First-principles data

[MACE-MPA-0 (machine-learned potential)] tetragonal CuLi2PS4 (#121): volume = 18.8 Å3/atom
[GFN1-xTB (tight binding)] rhombohedral Al4As3Sb (#160), +1% uniaxial strain along [0001]: volume = 22.7 Å3/atom
[r²SCAN] tetragonal RuCaSr2O6 (#87), -2.4% biaxial strain in the (001) plane: volume = 13.1 Å3/atom
[PET-OMat-S (machine-learned potential)] tetragonal Ru4LaCaGe4 (#123): volume = 18.8 Å3/atom
[TM] TiRu2Si (Fm-3m), -0.5% uniaxial strain along [110]: volume = 13.2 Å3/atom
[PET-MAD-S 1.6+D3(BJ) (machine-learned potential)] rhombohedral Hf4Y3LaO14 (#166), -0.5% biaxial strain in the (0001) plane: volume = 13.1 Å3/atom
[r²SCAN] tetragonal NbMoHf (#107): volume = 18.3 Å3/atom
[PBEsol] CrB-type GaLa: volume = 26.5 Å3/atom